Relaxed structures from a DFT study of Ta on In's site in InAl3As4 (P-43m)

They can include metastable forms and reference structures, such as a clean host or a free molecule. Learned potentials proposed many of the starting structures, and made any amorphous part.

A periodic cell (Al18As24In5Ta, charge +2), relaxed in r2SCAN with forces of up to 0.13 eV/Å left:
48
Lattice="-5.7807 -5.7807 5.7807 -5.7807 5.7807 5.7807 -5.7807 0 -11.5614" pbc="T T T"
Al -8.69 0.066 -8.646
As -7.293 1.524 -7.259
Al -8.639 -2.866 -5.833
In -5.783 -0.006 -5.76
Al -8.656 2.889 -5.72
As -10.117 -4.326 -4.337
As -7.294 -1.524 -4.276
As -10.048 1.488 -4.273
Al -11.607 -2.866 -2.866
Al -8.66 -0.016 -2.886
Al -2.917 -0.042 -2.91
Al -11.494 2.889 -2.88
Al -5.781 2.873 -2.882
As -7.289 -4.277 -1.523
As -10.039 -1.532 -1.521
As -4.3 -1.499 -1.507
As -13.043 1.524 -1.525
As -7.29 1.497 -1.503
As -10.05 4.291 -1.492
Al -8.669 -2.916 -0.003
In -11.531 -0.004 -0.025
In -5.804 -0.005 0.013
Al -8.669 2.88 -0.002
As -1.443 -1.433 1.441
As -10.05 -4.277 1.516
As -13.036 -1.494 1.499
As -7.297 -1.53 1.512
As -10.049 1.497 1.498
As -4.3 1.525 1.521
As -7.287 4.295 1.484
Al -5.734 -2.867 2.859
Al -14.422 -0.042 2.903
Al -8.679 -0.016 2.878
Al -11.561 2.873 2.874
Al -5.848 2.89 2.874
As -7.225 -4.328 4.334
As -10.043 -1.528 4.267
As -4.262 -1.493 4.26
As -7.292 1.488 4.268
In -11.551 -0.007 5.748
Al -8.683 2.887 5.717
Ta -5.78 -5.77 5.78
Al -8.7 -2.865 5.829
In -5.777 0.012 5.775
As -7.295 -1.486 7.295
As -10.049 1.521 7.256
Al -8.65 0.067 8.641
As -10.121 -1.433 10.117

A periodic cell (Al18As24In5Ta, atomic moments summing to 1.3 μB), relaxed in r2SCAN with forces of up to 0.15 eV/Å left:
48
Lattice="-5.7807 -5.7807 5.7807 -5.7807 5.7807 5.7807 -5.7807 0 -11.5614" pbc="T T T"
As -7.286 1.512 -7.284
Al -8.666 -2.885 -5.792
In -5.778 -0.001 -5.787
Al -8.67 2.895 -5.777
As -10.084 -4.303 -4.311
As -7.284 -1.504 -4.281
As -10.052 1.503 -4.278
Al -11.565 -2.887 -2.895
Al -8.667 -0.001 -2.894
Al -2.892 0 -2.893
Al -11.551 2.896 -2.895
Al -5.781 2.887 -2.89
As -7.285 -4.275 -1.509
As -10.048 -1.509 -1.512
As -4.279 -1.506 -1.513
As -13.061 1.513 -1.514
As -7.283 1.5 -1.503
As -10.047 4.279 -1.507
Al -8.669 -2.895 -0.003
In -11.558 -0.003 -0.014
In -5.776 -0.003 0.003
Al -8.669 2.89 -0.002
As -10.055 -4.275 1.503
As -13.058 -1.502 1.505
As -7.288 -1.507 1.503
As -1.478 -1.472 1.475
As -10.056 1.5 1.498
As -4.28 1.514 1.51
As -7.29 4.282 1.498
Al -5.776 -2.887 2.888
Al -14.447 0 2.886
Al -8.671 -0.001 2.887
Al -2.893 0.01 2.894
Al -11.561 2.887 2.883
Al -5.791 2.897 2.89
As -7.258 -4.302 4.307
As -10.053 -1.508 4.271
As -4.272 -1.503 4.27
As -7.288 1.503 4.274
Ta -5.781 -5.779 5.778
Al -8.673 -2.884 5.787
In -11.558 -0.002 5.775
In -5.778 0.005 5.776
Al -8.67 2.894 5.773
As -7.286 -1.497 7.285
As -10.056 1.511 7.279
Al -8.668 0.012 8.664
As -10.083 -1.472 10.083

A periodic cell (Al18As24In5Ta, charge -2, atomic moments summing to 1.9 μB), relaxed in r2SCAN with forces of up to 0.11 eV/Å left:
48
Lattice="-5.7807 -5.7807 5.7807 -5.7807 5.7807 5.7807 -5.7807 0 -11.5614" pbc="T T T"
As -7.3 1.507 -7.293
Al -8.689 -2.927 -5.777
In -5.785 0.012 -5.799
Al -8.677 2.925 -5.801
As -10.073 -4.336 -4.298
As -7.293 -1.495 -4.29
As -10.06 1.525 -4.291
Al -11.549 -2.924 -2.913
Al -5.792 -2.882 -2.896
Al -14.446 -0.019 -2.891
Al -8.677 0.02 -2.908
Al -2.885 0.011 -2.887
Al -11.57 2.922 -2.906
As -7.279 -4.266 -1.494
As -10.049 -1.501 -1.519
As -4.28 -1.503 -1.518
As -13.063 1.502 -1.52
As -7.28 1.509 -1.506
As -10.045 4.278 -1.507
Al -8.666 -2.872 0.001
In -11.563 -0.002 -0.018
In -5.77 0.003 0.005
Al -8.671 2.891 -0.002
As -10.062 -4.265 1.492
As -13.058 -1.497 1.509
As -7.28 -1.495 1.513
As -1.5 -1.459 1.497
As -10.063 1.508 1.502
As -4.279 1.508 1.517
As -7.294 4.281 1.499
Al -11.553 -2.881 2.887
Al -5.786 -2.928 2.906
Al -14.455 0.012 2.882
Al -8.661 0.02 2.899
Al -2.894 -0.017 2.885
Al -5.775 2.925 2.905
As -7.265 -4.334 4.29
As -10.045 -1.5 4.278
As -4.276 -1.529 4.274
As -7.284 1.526 4.288
Al -8.65 -2.923 5.77
In -11.551 0.007 5.787
In -5.777 -0.02 5.773
Al -8.666 2.924 5.798
Ta -5.784 5.762 5.78
As -7.276 -1.523 7.278
As -10.04 1.501 7.287
As -10.064 -1.452 10.064

A periodic cell (Al18As24In5Ta, charge -1, atomic moments summing to 1.6 μB), relaxed in r2SCAN with forces of up to 0.13 eV/Å left:
48
Lattice="-5.7807 -5.7807 5.7807 -5.7807 5.7807 5.7807 -5.7807 0 -11.5614" pbc="T T T"
As -10.055 -1.511 -7.285
As -7.286 1.506 -7.298
Al -8.682 -2.909 -5.783
In -5.777 0.007 -5.791
Al -8.662 2.897 -5.793
As -10.087 -4.323 -4.332
As -7.289 -1.495 -4.29
As -10.052 1.515 -4.285
Al -11.554 -2.915 -2.922
Al -5.789 -2.878 -2.9
Al -14.443 0.006 -2.889
Al -8.669 0.009 -2.898
Al -2.89 0.017 -2.878
Al -11.564 2.901 -2.902
As -7.286 -4.267 -1.508
As -15.829 -1.466 -1.495
As -10.053 -1.507 -1.521
As -4.284 -1.504 -1.511
As -13.06 1.513 -1.513
As -7.281 1.511 -1.507
As -10.046 4.283 -1.516
Al -8.666 -2.872 -0.003
In -11.555 0.001 -0.018
In -5.779 0.003 0.006
Al -8.67 2.9 -0.003
As -10.051 -4.266 1.499
As -13.053 -1.5 1.503
As -7.279 -1.503 1.511
As -1.521 -1.476 1.497
As -10.058 1.509 1.5
As -4.283 1.516 1.51
As -7.295 4.288 1.507
Al -11.551 -2.879 2.89
Al -5.783 -2.917 2.916
Al -14.449 0.015 2.872
Al -8.667 0.008 2.89
Al -2.899 0.009 2.885
Al -5.779 2.907 2.901
As -7.25 -4.324 4.325
As -10.046 -1.5 4.278
As -7.291 1.516 4.281
Al -8.656 -2.908 5.777
In -11.558 0.002 5.778
In -5.778 -0.004 5.774
Al -8.682 2.894 5.789
Ta -5.787 5.728 5.786
As -7.281 -1.506 7.277
As -10.056 1.501 7.294

A periodic cell (Al18As24In5Ta, charge +1, atomic moments summing to 0.7 μB), relaxed in r2SCAN with forces of up to 0.16 eV/Å left:
48
Lattice="-5.7807 -5.7807 5.7807 -5.7807 5.7807 5.7807 -5.7807 0 -11.5614" pbc="T T T"
Al -8.662 0.035 -8.676
As -7.268 1.508 -7.284
As -10.093 4.299 -7.227
Al -8.634 -2.863 -5.825
In -5.758 -0.001 -5.777
Al -8.647 2.876 -5.757
As -10.087 -4.294 -4.359
As -7.274 -1.506 -4.289
As -10.04 1.487 -4.282
Al -11.575 -2.88 -2.893
Al -8.653 -0.01 -2.895
Al -2.889 -0.024 -2.892
Al -11.517 2.887 -2.901
Al -5.775 2.881 -2.89
As -7.292 -4.276 -1.535
As -10.037 -1.522 -1.524
As -4.285 -1.508 -1.513
As -13.049 1.517 -1.531
As -7.279 1.497 -1.507
As -10.043 4.28 -1.512
Al -8.663 -2.906 -0.01
In -11.541 -0.004 -0.031
In -5.782 -0.005 0.006
Al -8.663 2.885 -0.009
As -10.036 -4.276 1.514
As -13.04 -1.503 1.49
As -7.287 -1.52 1.5
As -10.05 1.498 1.488
As -4.281 1.52 1.511
As -7.285 4.286 1.49
Al -5.755 -2.882 2.871
Al -14.439 -0.026 2.872
Al -8.673 -0.011 2.872
Al -11.557 2.882 2.868
Al -5.813 2.891 2.88
As -4.255 -1.495 4.247
As -7.242 -4.295 4.341
As -10.052 -1.508 4.263
As -7.287 1.488 4.26
Al -8.681 2.872 5.739
Al -8.694 -2.862 5.804
In -11.566 -0.003 5.751
In -5.771 0.004 5.766
As -7.239 4.296 7.211
As -7.29 -1.49 7.29
As -10.062 1.505 7.264
Al -8.668 0.034 8.654
Ta -11.557 0.001 11.555

A periodic cell (Al36As48In11Ta, charge +2), relaxed in r2SCAN:
96
Lattice="5.7807 11.5614 5.7807 5.7807 5.7807 -11.5614 -5.7807 11.5614 -5.7807" pbc="T T T"
Al 0.058 14.435 -14.429
As 4.268 13.084 -13.072
As 4.259 18.855 -13.081
As 4.263 24.61 -13.077
As 1.502 15.847 -13.042
In 0 11.582 -11.553
Al 2.883 20.224 -11.558
Ta 5.78 28.896 -11.56
Al 2.87 8.696 -11.501
Al 2.899 14.456 -11.547
In 0.002 17.362 -11.54
As 4.279 10.087 -10.059
As -1.501 15.846 -10.057
As 4.276 15.85 -10.052
As 4.279 21.611 -10.063
As 1.509 13.079 -10.047
As 7.291 13.081 -10.049
As 1.511 18.857 -10.042
As 7.3 18.857 -10.04
Al 2.865 5.843 -8.651
Al -0.015 8.696 -8.653
Al 5.726 8.695 -8.653
Al -2.873 11.624 -8.694
Al 2.883 11.573 -8.658
Al 0.013 14.475 -8.671
Al 5.769 14.453 -8.677
Al 2.886 17.343 -8.662
Al 8.648 17.295 -8.692
Al 5.776 20.229 -8.664
Al 2.899 23.117 -8.685
As 4.268 7.298 -7.269
As 7.282 10.039 -7.299
As 1.504 10.065 -7.281
As -1.49 13.079 -7.292
As 4.268 13.082 -7.288
As 1.502 15.853 -7.269
As 7.26 15.85 -7.283
As 4.255 18.867 -7.286
As 1.506 21.632 -7.293
As 7.293 21.603 -7.274
As 4.275 24.644 -7.311
As 10.128 18.783 -7.212
Al 2.907 2.915 -5.794
In 0.008 5.8 -5.779
Al 2.889 8.694 -5.765
In 0.02 11.581 -5.777
In 5.784 11.576 -5.797
Al 8.649 14.439 -5.836
Al -2.874 14.475 -5.833
Al 2.889 14.461 -5.776
In -0.017 17.357 -5.776
In 5.751 17.359 -5.784
Al 2.869 20.243 -5.78
Al -2.87 8.655 -5.722
As 1.512 7.298 -4.269
As -1.482 10.067 -4.278
As 4.291 10.073 -4.278
As -4.349 13.003 -4.348
As 1.517 13.077 -4.268
As 7.308 13.084 -4.282
As -1.519 15.82 -4.279
As 4.268 15.852 -4.274
As 10.12 15.905 -4.334
As 1.497 18.865 -4.251
As 7.255 18.86 -4.27
As 4.249 21.63 -4.268
Al 0.06 2.915 -2.909
Al -2.874 5.766 -2.873
Al 2.901 5.792 -2.895
Al 0.012 8.676 -2.88
Al 5.783 8.681 -2.89
Al -2.869 11.513 -2.867
Al 2.897 11.562 -2.893
Al 0 14.444 -2.895
Al 5.778 14.462 -2.91
Al 2.875 17.336 -2.88
Al -0.059 20.219 -2.911
As 1.502 4.306 -1.5
As 4.271 7.301 -1.511
As 1.508 10.069 -1.504
As 4.274 13.086 -1.524
As 1.498 15.829 -1.501
As 7.292 15.848 -1.529
As 4.25 18.864 -1.504
As 1.443 21.685 -1.44
In -0.001 5.818 0.001
Al 2.882 8.672 -0.01
In -0.001 11.564 0
In 5.776 11.578 -0.029
Al 2.895 14.447 -0.002
In -0.005 17.331 -0.004
As 4.277 10.07 1.48
As 7.29 13.079 1.475
As 4.287 15.821 1.514
As 1.51 18.823 1.512
Al 2.872 5.763 2.873

A periodic cell (Al36As48In11Ta, atomic moments summing to 1.3 μB), relaxed in r2SCAN:
96
Lattice="5.7807 11.5614 5.7807 5.7807 5.7807 -11.5614 -5.7807 11.5614 -5.7807" pbc="T T T"
As 1.465 18.806 -15.874
Al 0 14.454 -14.451
As 1.502 15.84 -13.061
As 4.266 24.634 -13.074
Ta 5.781 5.781 -11.557
Al 2.894 8.667 -11.555
In -0.001 11.572 -11.559
In 5.779 11.573 -11.562
Al 2.89 14.454 -11.56
In -0.002 17.351 -11.561
Al 2.888 20.231 -11.559
In 5.779 23.133 -11.562
As 4.278 10.061 -10.06
As -1.501 15.839 -10.059
As 4.277 15.838 -10.057
As 7.288 18.85 -10.052
As 4.281 21.618 -10.062
As 1.512 13.071 -10.049
As 7.29 13.069 -10.05
As 1.509 18.848 -10.049
As 7.29 24.63 -10.049
Al -0.002 8.674 -8.669
Al 5.777 8.668 -8.675
Al 2.89 11.555 -8.669
Al 0.001 14.454 -8.67
Al 5.782 14.453 -8.671
Al 2.889 17.335 -8.668
Al 8.673 17.339 -8.666
Al 0.001 20.233 -8.67
Al 5.781 20.232 -8.669
Al 2.891 23.115 -8.671
Al 8.67 23.115 -8.669
As 4.266 7.292 -7.291
As 1.501 10.058 -7.281
As 7.283 10.052 -7.286
As -1.512 13.074 -7.293
As 4.267 13.075 -7.294
As 1.502 15.838 -7.278
As 7.281 15.84 -7.282
As 4.265 18.854 -7.291
As 1.501 21.62 -7.281
As 7.285 21.614 -7.279
As 4.265 24.633 -7.293
Al 2.889 2.894 -5.779
In 0.001 5.79 -5.779
Al -2.893 8.674 -5.778
Al 2.891 8.673 -5.778
In -0.001 11.57 -5.782
In 5.78 11.569 -5.786
Al -2.896 14.447 -5.781
Al 2.89 14.452 -5.776
Al 8.673 14.457 -5.778
In -0.006 17.351 -5.78
In 5.778 17.351 -5.782
Al 2.886 20.233 -5.777
As 1.511 7.291 -4.268
As -1.501 10.059 -4.279
As 4.282 10.059 -4.278
As 1.51 13.067 -4.27
As 7.292 13.068 -4.272
As -1.506 15.834 -4.279
As 4.279 15.841 -4.279
As 10.102 15.878 -4.317
As 1.507 18.849 -4.266
As 7.284 18.852 -4.27
As 4.272 21.622 -4.277
Al 0.004 2.887 -2.885
Al 2.89 5.774 -2.889
Al 0 8.673 -2.889
Al -2.892 11.556 -2.891
Al 2.892 11.555 -2.89
Al 0 14.451 -2.891
Al 5.781 14.452 -2.892
Al -2.892 17.335 -2.89
Al 2.888 17.334 -2.887
Al 8.672 17.339 -2.895
Al -0.001 20.237 -2.885
Al 2.884 23.121 -2.886
As 1.501 4.28 -1.5
As -1.514 7.293 -1.513
As 4.266 7.294 -1.512
As 1.504 10.057 -1.502
As -1.513 13.075 -1.511
As 4.268 13.073 -1.513
As 1.499 15.836 -1.499
As 7.282 15.84 -1.506
As 4.266 18.852 -1.511
As 1.461 21.66 -1.457
Al 2.889 8.672 0.004
In -0.003 11.564 -0.001
In 5.778 11.569 -0.001
Al 2.889 14.45 0.003
As 4.277 10.06 1.503
As 7.289 13.07 1.505
As 4.279 15.833 1.506
As 4.317 13.025 4.318

A periodic cell (Al36As48In11Ta, charge -1, atomic moments summing to 1.6 μB), relaxed in r2SCAN:
96
Lattice="5.7807 11.5614 5.7807 5.7807 5.7807 -11.5614 -5.7807 11.5614 -5.7807" pbc="T T T"
Al 2.891 23.107 -14.447
As 1.503 15.833 -13.074
As 4.268 18.845 -13.072
As 4.263 24.633 -13.076
Al 2.891 8.661 -11.55
Al 2.882 14.451 -11.565
In 0 17.345 -11.576
Al 2.898 20.227 -11.559
As 4.277 10.056 -10.056
As 1.506 13.066 -10.053
As 7.288 13.061 -10.051
As -1.502 15.836 -10.063
As 4.279 15.83 -10.061
As 1.509 18.845 -10.053
As 4.282 21.618 -10.056
As 7.291 18.843 -10.046
As 7.295 24.621 -10.045
Al 5.797 8.654 -8.695
Al 2.886 11.547 -8.676
Al -0.007 14.442 -8.671
Al 5.781 14.446 -8.668
Al 2.89 17.328 -8.671
Al 8.676 17.328 -8.662
Al 0.002 20.228 -8.668
Al 5.787 20.231 -8.667
Al 2.895 23.112 -8.659
Al 8.667 23.101 -8.67
Al 5.78 26.025 -8.696
As 4.267 7.289 -7.304
As 7.281 10.045 -7.282
As 1.497 10.054 -7.285
As -1.523 13.069 -7.292
As 4.266 13.062 -7.292
As 1.5 15.828 -7.284
As 7.282 15.828 -7.283
As 4.266 18.85 -7.293
As 10.049 18.848 -7.285
As 1.501 21.613 -7.275
As 7.281 21.613 -7.269
As 4.272 24.633 -7.292
Al 2.887 8.659 -5.787
In -0.011 11.564 -5.779
In 5.786 11.562 -5.779
Al -2.91 14.437 -5.761
Al 2.893 14.446 -5.776
Al 8.685 14.464 -5.761
In 0.003 17.343 -5.775
In 5.785 17.347 -5.782
Al 2.89 20.228 -5.769
In 5.763 23.122 -5.775
Al 2.891 25.996 -5.774
As 1.508 7.282 -4.271
As 4.276 10.047 -4.283
As -1.508 10.054 -4.277
As -4.315 13.009 -4.316
As 1.508 13.064 -4.269
As 7.296 13.064 -4.268
As -1.501 15.829 -4.276
As 4.284 15.833 -4.277
As 10.127 15.87 -4.327
As 1.509 18.844 -4.261
As 7.291 18.84 -4.266
As 4.275 21.607 -4.261
Al 0.006 2.88 -2.885
Al 2.887 5.766 -2.891
Al -0.002 8.671 -2.897
Al 2.89 11.546 -2.889
Al -2.914 11.556 -2.915
Al 0 14.446 -2.88
Al 5.788 14.447 -2.885
Al 2.9 17.331 -2.882
Al 8.688 17.308 -2.913
Al 0.018 20.245 -2.87
Al 5.781 20.212 -2.887
Al 2.869 23.089 -2.871
As 1.506 4.274 -1.503
As -1.515 7.288 -1.515
As 4.269 7.283 -1.51
As 1.502 10.049 -1.499
As 4.266 13.068 -1.51
As 1.503 15.835 -1.496
As 7.299 15.827 -1.503
As 4.268 18.847 -1.503
As 1.46 21.647 -1.427
In -0.004 5.781 -0.004
Al 2.893 8.666 0.006
In -0.002 11.573 0
In 5.778 11.566 0.009
Al 2.889 14.448 0.011
In 5.785 17.335 -0.01
In -0.001 17.358 0.001
Al 2.87 20.242 0.007
As 4.278 10.048 1.507
As 7.294 13.06 1.515
As 4.286 15.83 1.505
Ta 5.741 11.602 5.741

A periodic cell (Al36As48In11Ta, charge +1, atomic moments summing to 0.7 μB), relaxed in r2SCAN:
96
Lattice="5.7807 11.5614 5.7807 5.7807 5.7807 -11.5614 -5.7807 11.5614 -5.7807" pbc="T T T"
Al 2.898 11.544 -14.438
Al 0.028 14.444 -14.442
As 1.5 15.843 -13.055
Al -2.88 14.459 -11.571
Al 2.893 14.453 -11.557
Al 2.885 20.226 -11.563
In 5.779 23.122 -11.561
Ta 5.782 28.894 -11.557
Al 2.874 8.687 -11.52
In -0.006 11.578 -11.55
In -0.004 17.352 -11.549
As 4.277 10.078 -10.055
As 1.507 13.077 -10.051
As -1.506 15.838 -10.057
As 4.275 15.844 -10.06
As 4.278 21.609 -10.062
As 1.509 18.85 -10.049
As 7.301 18.85 -10.033
As 7.295 24.613 -10.042
Al 2.889 5.807 -8.673
Al -0.012 8.68 -8.656
Al 5.75 8.675 -8.67
Al -2.894 11.59 -8.666
Al 2.884 11.566 -8.667
Al 0.008 14.464 -8.672
Al 5.774 14.453 -8.676
Al 2.889 17.339 -8.667
Al 8.673 17.314 -8.664
Al 5.779 20.231 -8.661
Al 2.894 23.111 -8.677
As 4.267 7.292 -7.283
As 7.28 10.04 -7.299
As 1.506 10.057 -7.286
As -1.498 13.075 -7.296
As 4.264 13.078 -7.294
As 1.503 15.846 -7.275
As 7.269 15.842 -7.284
As 4.258 18.861 -7.284
As 1.505 21.622 -7.285
As 7.283 21.611 -7.269
As 4.273 24.634 -7.304
As 10.115 18.81 -7.198
In 0.013 5.784 -5.779
Al 2.888 8.678 -5.775
In 0.013 11.572 -5.783
In 5.776 11.566 -5.798
Al 8.65 14.434 -5.809
Al -2.876 14.469 -5.813
Al 2.889 14.456 -5.776
In -0.007 17.359 -5.779
In 5.764 17.355 -5.78
Al 2.879 20.238 -5.77
Al -2.868 8.651 -5.742
As -4.332 13.033 -4.356
As 1.512 7.29 -4.272
As -1.487 10.061 -4.275
As 4.283 10.061 -4.281
As 1.513 13.069 -4.27
As 7.292 13.062 -4.279
As -1.506 15.831 -4.282
As 4.273 15.843 -4.274
As 10.107 15.87 -4.348
As 1.505 18.855 -4.252
As 7.269 18.856 -4.262
As 4.255 21.63 -4.259
Al 0.035 2.894 -2.89
Al 2.896 5.784 -2.894
Al 0.009 8.671 -2.884
Al 5.784 8.675 -2.891
Al -2.892 11.532 -2.893
Al 2.894 11.556 -2.892
Al 0.002 14.448 -2.894
Al 5.782 14.453 -2.901
Al 2.886 17.331 -2.877
Al -0.027 20.228 -2.892
As 1.505 4.296 -1.505
As -1.514 7.298 -1.515
As 4.27 7.299 -1.512
As 1.506 10.062 -1.502
As -1.523 13.069 -1.526
As 4.272 13.078 -1.518
As 1.501 15.828 -1.496
As 7.297 15.841 -1.525
As -1.519 18.837 -1.518
As 4.266 18.846 -1.5
As 1.458 21.65 -1.421
In -0.001 5.807 -0.001
Al 2.888 8.673 0
In 0 11.567 -0.001
In 5.78 11.574 -0.014
Al 2.896 14.446 0.006
As 1.511 7.295 1.512
As 4.28 10.064 1.497
As 7.294 13.073 1.496
As 4.289 15.821 1.516
Al 2.882 5.764 2.879

A periodic cell (Al18As24In5Ta, charge +2), relaxed in HSE06:
48
Lattice="-5.7807 -5.7807 5.7807 -5.7807 5.7807 5.7807 -5.7807 0 -11.5614" pbc="T T T"
Al -8.684 0.069 -8.655
As -7.294 1.522 -7.256
Ta -11.566 -5.753 -5.774
Al -8.644 -2.87 -5.838
In -5.785 -0.005 -5.753
Al -8.659 2.893 -5.72
As -10.12 -4.327 -4.338
As -7.3 -1.532 -4.276
As -10.049 1.488 -4.276
Al -11.613 -2.869 -2.869
Al -8.662 -0.015 -2.888
Al -2.91 -0.046 -2.908
Al -11.492 2.893 -2.886
Al -5.781 2.872 -2.881
As -7.295 -4.278 -1.531
As -10.039 -1.538 -1.526
As -4.303 -1.497 -1.507
As -13.04 1.527 -1.53
As -7.291 1.494 -1.504
As -10.054 4.292 -1.488
Al -8.669 -2.919 -0.002
In -11.53 -0.005 -0.029
In -5.805 -0.006 0.017
Al -8.669 2.878 -0.002
As -1.435 -1.427 1.43
As -10.045 -4.278 1.524
As -13.033 -1.495 1.497
As -7.297 -1.535 1.518
As -10.048 1.494 1.497
As -4.303 1.526 1.522
As -7.283 4.293 1.479
Al -5.73 -2.871 2.862
Al -14.427 -0.047 2.899
Al -8.678 -0.015 2.881
Al -11.56 2.871 2.872
Al -5.848 2.895 2.878
As -7.22 -4.33 4.337
As -10.038 -1.534 4.269
As -4.259 -1.488 4.255
As -7.289 1.489 4.267
In -11.55 -0.005 5.743
Al -8.68 2.89 5.714
Al -8.694 -2.87 5.834
In -5.776 0.01 5.774
As -7.297 -1.481 7.297
As -10.045 1.521 7.255
Al -8.656 0.066 8.649
As -10.134 -1.421 10.132

A periodic cell (Al18As24In5Ta, charge +1, net moment 1 μB), relaxed in HSE06:
48
Lattice="-5.7807 -5.7807 5.7807 -5.7807 5.7807 5.7807 -5.7807 0 -11.5614" pbc="T T T"
As -7.27 1.504 -7.281
As -10.112 4.309 -7.218
Al -8.643 -2.873 -5.827
In -5.758 -0.002 -5.773
Al -8.654 2.882 -5.764
As -10.097 -4.296 -4.357
As -7.283 -1.511 -4.293
As -10.038 1.489 -4.284
Al -11.583 -2.883 -2.896
Al -8.656 -0.01 -2.895
Al -2.883 -0.026 -2.888
Al -11.516 2.89 -2.906
Al -5.771 2.883 -2.888
As -7.299 -4.275 -1.542
As -10.042 -1.526 -1.528
As -4.285 -1.51 -1.513
As -13.043 1.517 -1.532
As -7.278 1.499 -1.509
As -10.044 4.282 -1.513
Al -8.664 -2.905 -0.009
In -11.541 -0.007 -0.029
In -5.783 -0.007 0.004
Al -8.663 2.886 -0.01
As -10.031 -4.276 1.52
As -13.04 -1.509 1.489
As -7.284 -1.525 1.505
As -10.049 1.499 1.488
As -4.286 1.518 1.512
As -7.281 4.284 1.49
Al -5.748 -2.886 2.873
Al -14.444 -0.027 2.864
Al -8.672 -0.01 2.873
Al -2.874 0.035 2.876
Al -11.559 2.883 2.865
Al -5.814 2.891 2.886
As -4.251 -1.49 4.245
As -7.233 -4.298 4.338
As -10.042 -1.514 4.27
As -7.291 1.489 4.263
In -11.567 -0.002 5.746
Al -8.675 2.88 5.745
Ta -5.777 -5.763 5.776
Al -8.683 -2.873 5.808
In -5.771 0.004 5.767
As -7.223 4.306 7.203
As -7.294 -1.483 7.292
As -10.058 1.5 7.262
Al -8.673 0.033 8.666

A periodic cell (Al18As24In5Ta, net moment 2 μB), relaxed in HSE06:
48
Lattice="-5.7807 -5.7807 5.7807 -5.7807 5.7807 5.7807 -5.7807 0 -11.5614" pbc="T T T"
As -7.286 1.513 -7.285
Al -8.673 -2.891 -5.791
In -5.776 -0.001 -5.789
Al -8.677 2.898 -5.782
As -10.091 -4.309 -4.318
As -7.286 -1.507 -4.285
As -10.052 1.505 -4.277
Al -11.565 -2.893 -2.903
Al -8.669 -0.003 -2.896
Al -2.885 0.003 -2.887
Al -11.558 2.899 -2.902
As -7.29 -4.277 -1.51
As -10.056 -1.511 -1.513
As -4.273 -1.51 -1.512
As -13.06 1.512 -1.513
As -7.285 1.504 -1.509
As -10.049 4.276 -1.512
Al -8.669 -2.892 -0.002
In -11.56 -0.002 -0.007
In -5.775 -0.002 -0.004
Al -8.669 2.892 -0.002
As -10.051 -4.277 1.503
As -13.064 -1.507 1.505
As -7.281 -1.508 1.505
As -1.47 -1.463 1.466
As -10.054 1.504 1.503
As -4.281 1.512 1.508
As -7.289 4.279 1.504
Al -11.558 -2.891 2.888
Al -5.777 -2.893 2.895
Al -14.454 0.002 2.879
Al -8.67 -0.003 2.888
Al -2.886 0.009 2.887
Al -11.564 2.889 2.885
Al -5.784 2.901 2.896
As -7.25 -4.31 4.313
As -10.051 -1.509 4.278
As -4.27 -1.498 4.269
As -7.287 1.505 4.271
Ta -5.781 -5.774 5.781
Al -8.666 -2.892 5.786
In -11.56 -0.001 5.778
In -5.778 0.004 5.776
Al -8.663 2.896 5.779
As -7.288 -1.495 7.285
As -10.055 1.511 7.281
Al -8.673 0.009 8.669
As -10.092 -1.461 10.092

A periodic cell (Al18As24In5Ta, charge -1, net moment 3 μB), relaxed in HSE06:
48
Lattice="-5.7807 -5.7807 5.7807 -5.7807 5.7807 5.7807 -5.7807 0 -11.5614" pbc="T T T"
As -10.052 -1.502 -7.287
As -7.282 1.508 -7.296
Al -8.694 -2.918 -5.783
In -5.774 0.005 -5.793
Al -8.673 2.898 -5.8
As -10.092 -4.331 -4.334
As -7.294 -1.498 -4.297
As -10.053 1.514 -4.281
Al -11.555 -2.921 -2.935
Al -5.792 -2.873 -2.897
Al -14.453 0.01 -2.883
Al -8.67 0.006 -2.898
Al -2.884 0.021 -2.874
Al -11.572 2.903 -2.908
As -7.29 -4.266 -1.507
As -15.835 -1.459 -1.492
As -10.064 -1.509 -1.523
As -4.276 -1.508 -1.509
As -13.058 1.51 -1.509
As -7.281 1.517 -1.514
As -10.048 4.279 -1.52
Al -8.667 -2.865 -0.003
In -11.556 0 -0.008
In -5.779 0.003 -0.002
Al -8.67 2.902 -0.003
As -10.047 -4.265 1.498
As -13.062 -1.507 1.502
As -7.268 -1.508 1.516
As -1.512 -1.466 1.493
As -10.057 1.515 1.506
As -4.284 1.514 1.505
As -7.293 4.282 1.512
Al -11.548 -2.874 2.887
Al -5.782 -2.925 2.929
Al -14.455 0.019 2.868
Al -8.666 0.005 2.888
Al -2.89 0.011 2.879
Al -5.771 2.907 2.905
As -7.246 -4.33 4.328
As -10.043 -1.501 4.285
As -7.29 1.514 4.277
Al -8.645 -2.914 5.777
In -11.562 0.002 5.78
In -5.779 -0.006 5.775
Al -8.671 2.896 5.795
Ta -5.785 5.729 5.785
As -7.286 -1.498 7.281
As -10.059 1.503 7.29
